Computed values

## Ag8GaZn2, (001) surface slab, about 12 Å thick (on the ordered crystal's own axes), with Au for the outermost Ag
r²SCAN results
computed band gap: 0.00 eV

## Heusler Cu2GaSc, substitutional Lu on the Sc site, 1 in 8
r²SCAN results
substitution energy: 0.22 eV

## Ba2CaSr6 (space group #12), (100) surface plane, 12.5 Å film
MACE-MPA-0 (machine-learned potential) results
surface energy: 0.33 J/m2

## Bi2CsPb2Rb (space group #44)
PET-OMAD-S (machine-learned potential) results
remark: without LO-TO splitting
highest zone-center phonon frequency: 92 cm-1